Computed values

According to optB88-vdW//rev-vdW-DF2, AlCl3 on the Al-terminated (100) surface of RuAl (remark: the same calculation in rev-vdW-DF2 missed its lab check on binding energies) has a ΔG of adsorption at 200 °C and a pressure of 10 Pa, harmonic adsorbate model of -1.27 eV, a ΔG of adsorption at 300 °C and a pressure of 10 Pa, harmonic adsorbate model of -1.01 eV and a ΔG of adsorption at 400 °C and a pressure of 10 Pa, harmonic adsorbate model of -0.75 eV.
At the ωB97M-V/SMD//B3LYP-D4 with 12 explicit outer waters level, the aqueous species Ce(H3SiO4)(H2O)7³⁺ (square antiprismatic, singlet, ligand bound by 1 O, protonated at O ×3; ligand, in any protonation state: silicate) shows a total outer-water charge (IAO) of 0.80 e.
According to PBE0-D3(BJ), the gas-phase reaction MoEt4 → MoHEt3 + C2H4 (remark: not checked against measurements) has a HTS − H_reactants at 298 K, single step of 151.8 kJ/mol and an entropy of activation at 298 K and 1 bar (one step) of -47 J/(mol K).
At the r2SCAN+rVV10 level, an isolated slab with 8 metal-atom layers built from bulk ferroelectric Pca21 Hf0.5Zr0.5O2 in the (101) orientation (polar axis c, Hf and Zr in alternate planes, at -1.5% biaxial strain, with 1 × (OH⁻ added on the positive face and H⁺ added on the negative face) per 36 Å² cell) (remark: not checked against measurements) shows an out-of-plane distance between metal-ion layers 1 and 2, numbered from the positively poled face of 1.682 Å, an out-of-plane distance between metal-ion layers 2 and 3, numbered from the positively poled face of 1.841 Å, an out-of-plane distance between metal-ion layers 3 and 4, numbered from the positively poled face of 1.842 Å, an out-of-plane distance between metal-ion layers 4 and 5, numbered from the positively poled face of 1.847 Å, an out-of-plane distance between metal-ion layers 5 and 6, numbered from the positively poled face of 1.811 Å and an out-of-plane distance between metal-ion layers 6 and 7, numbered from the positively poled face of 1.922 Å.
At the HSE06 on r2SCAN+rVV10 geometries level, layered hexagonal AlN doped with 41.7 cat% Lu, held flat (0 GPa, Al28Lu20N48 quasirandom supercell, single configuration) (remark: not checked against measurements) shows an energy difference from the wurtzite phase, E − E_wurtzite of 129.6 meV per formula unit.
At the HSE06 level, an O vacancy holding two H in amorphous In-Ga-Zn oxide (In:Ga:Zn = 3:2:1) (remark: a learned potential made the glass; not checked against measurements; in r2SCAN it would probably ionise first at some sites) shows a standard deviation over sites of the lowest single-hop migration barrier for H moving between metal atoms, charge state 0 of 0.33 eV and a std. dev. over sites of the min. single-hop barrier height, 2 H on metals → H on metal + OH, q = 0 of 0.50 eV.
At the HSE06-D3//r2SCAN+rVV10 level, OH adsorbed on hydroxylated rutile SnO2(110), with 4.7 terminal OH and 4.7 bridging OH per nm² (coverage 0.78 per nm², reacted: OH2 (with H from the surface, unbound)) (remark: not checked against measurements; depends on the slab's thickness; other products may be lower) shows a reactive adsorption energy relative to the gas-phase molecule (negative = exothermic) of -0.37 eV.
According to PBEsol (partly with r2SCAN force constants) + T-matrix, Mn(Si) in 4H-SiC (P63mc) (4H structure, k site of the Si sublattice, defect charge -2, 5 unpaired spins) (remark: not checked against measurements; the defect's scattering is probably a little low; a weak resonance can come from the cell's size; leaves out scattering by the defect's spin or reorientation) has a ν_res for phonon scattering of 5.4 THz.